First-principles data

[GW (G₀W₀@r²SCAN)] PbCd₅S₂Se₄ in Cm, no. 8: calculated largest Eg near the Fermi energy = 1.696 eV, calculated energy of the lowest unoccupied state relative to the highest occupied state = 1.696 eV
[PET-MAD-S 1.6 (machine-learned potential)] SrZnGa in Imm2, no. 44: average volume per atom = 24 Å³ per atom
[MACE-MPA-0 (machine-learned potential)] EuMg₂Sb₂ in P3̄m1, no. 164, neutral Mg vacancy defect, 30-atom cell, from the pure elements: formation energy = 1.5 eV
[evGW0@r²SCAN] Hf3ZrO8 in Pm: calculated largest Eg near the Fermi energy = 4.769 eV, calculated energy of the lowest unoccupied state relative to the highest occupied state = 4.769 eV
[r²SCAN] HfNi₆Sn in P4/mmm, no. 123, Cd-for-Sn substitution, 1 in 4 (remark: doubtful: the average over energy may be far from the value at the Fermi level itself, and can even change the other way): average DOS within approximately ±0.4 eV of the Fermi level = 0.697 states/eV per atom
[SevenNet-0 (machine-learned potential)] Mg3Nb6O11 in P-3m1, P substituting for O (next to 1 Mg and 3 Nb), 1 in 22: substitution energy = 4.9 eV
[PBEsol+SOC] PrCo₂B₂ (101) in I4/mmm, no. 139, 9.9 Å film: max. atomic spin moment ms = 1.921 μ_B, magnitude of the largest atomic orbital magnetic moment = 1.257 μ_B
[PET-OMat-S (machine-learned potential)] Sc₅Ru₄Pt (101) in P4/mmm, no. 123, 9.4 Å film: surface energy γ = 2.0 J/m2
[vdW-DF-cx] TaMo₃ReS₁₀ in Cm, no. 8, 2D form, 1 layer (remark: doubtful: it includes the strain energy of another functional's geometry): formation energy = -1.0 eV/atom
[GGA-PBEsol] IrCo₅Al₂ in Amm2, no. 38, neutral Co vacancy defect (site 2 of 3), 32-atom cell: average DOS within approximately ±0.4 eV of the Fermi level = 1.266 states/eV per atom, spin polarization P close to the Fermi level = -57.33 %, net spin magnetisation per cell = 26.61 μ_B, max. atomic spin moment ms = 1.497 μ_B
[HSE] Rh2Cu5 in C2/c, (100) surface, 11.4 Å film: average DOS within approximately ±0.2 eV of the Fermi level = 0.426 states/eV per atom
[HSE] Sc₄BBi₂ (001) in I4/mmm, no. 139, 7.5 Å film: average DOS within approximately ±0.2 eV of the Fermi level = 0.679 states/eV per atom